Formula & Space group & Case & Method & Remark & Result \\
\hline
BaCsAs & P4/nmm, no. 129 & cell parameters taken from CsBaP & r²SCAN0 & - & calculated minimum direct band gap 2.275 eV \\
HfLa$_{2}$MgO$_{6}$ & R3, no. 146 & - & DD-RSH-CAM & - & calculated minimum direct band gap 7.705 eV \\
Au$_{4}$Rb$_{4}$Se$_{2}$TeS & Imm2, no. 44 & at 2 GPa & r²SCAN0 & - & calculated minimum direct band gap 3.926 eV \\
Zn$_{3}$CdSe$_{3}$Te & Cm, no. 8 & under uniaxial strain of +3% in the [001] direction, other dimensions fixed & HSE & - & calculated minimum direct band gap 1.159 eV; energy difference ΔE with respect to the unstrained lattice 5.743 meV per atom; uniaxial stress σ (positive in tension) 2.312 GPa \\
Ni$_{2}$GeO$_{6}$ & C2/m, no. 12 & - & HSE & - & calculated minimum direct band gap 2.895 eV \\
ThLi$_{2}$Cs$_{2}$O$_{4}$ & C2/m, no. 12 & cell parameters taken from Rb$_{2}$Li$_{2}$ThO$_{4}$ & r²SCAN0 & - & calculated minimum direct band gap 5.118 eV \\
Tl$_{2}$Au$_{2}$I$_{3}$Br$_{5}$ & P1, no. 1 & (001) in-plane biaxial strain of -1.5% & DD-r²SCANH & - & calculated minimum direct band gap 1.471 eV \\
Al$_{2}$BeTe$_{3}$Se & P1, no. 1 & uniaxial strain ∥ [100]: +3% & GLLB-SC & - & calculated minimum direct band gap 2.987 eV \\
AgBaP & P6$_{3}$/mmc, no. 194 & - & revTPSS & - & calculated minimum direct band gap 0.469 eV \\
PbO$_{2}$ & Pnnm, no. 58 & at 1.5 GPa & GGA-PBEsol & doubtful: the gap is so narrow that the bands may be crossed or inverted & calculated minimum direct band gap 0.055 eV \\
MgCd$_{4}$Se$_{4}$Te & Imm2, no. 44 & - & HISS & - & calculated minimum direct band gap 1.933 eV \\
C$_{2}$F$_{6}$S & P2$_{1}$/m, no. 11 & at 4 GPa & r²SCAN+D3(BJ) & - & calculated minimum direct band gap 5.517 eV \\
Ba2AgP & R-3m & on the lattice of Ba2AgAs & r²SCAN & - & calculated minimum direct band gap 1.042 eV \\
Li$_{2}$KRbSe$_{2}$ & P4mm, no. 99 & - & r²SCAN+rVV10 & - & calculated minimum direct band gap 3.088 eV \\
PbCs$_{2}$F$_{2}$At$_{2}$ & I4/mmm, no. 139 & at 1.5 GPa & HISS & - & calculated minimum direct band gap 3.913 eV \\
CdHgZn2Te4 & I-4 & - & GW (G0W0@PBEsol) & - & calculated minimum direct band gap 1.186 eV \\